First-principles data

clean Si(001)-2×1, with one P atom just under the site, reaction SiH3CH3(g) → SiH2CH3* + H* (dissociative adsorption) at the two atoms of one dimer (bare Si and bare Si), 2.36 nm² cell; transition-state theory on rev-vdW-DF2//r2SCAN+rVV10 (remark: r2SCAN+rVV10 missed its lab check on barriers); lg(r/s⁻¹) per free surface site, gas → TS, 1 Torr, 400 °C 2.0; lg(r/s⁻¹) per free surface site, gas → TS, 1 Torr, 600 °C 2.0; lg(r/s⁻¹) per free surface site, gas → TS, 1 Torr, 800 °C 2.0; lg(r/s⁻¹) per free surface site, gas → TS, 1 Torr, 1000 °C 2.0; common logarithm of the rate constant in s⁻¹ for the adsorbed reactant to cross the barrier at 400 °C 9.7; common logarithm of the rate constant in s⁻¹ for the adsorbed reactant to cross the barrier at 600 °C 10.2
isolated slab with 8 metal-atom layers built from bulk P21/c ZrO$_2$ in the (011) orientation, each surface carrying 1 added NH$_3$ per 38 Å²; LDA on r2SCAN+rVV10 geometries (remark: not checked against measurements; sensitive to the arrangement of H); magnitude of the vacuum potential step across the slab 0.01 eV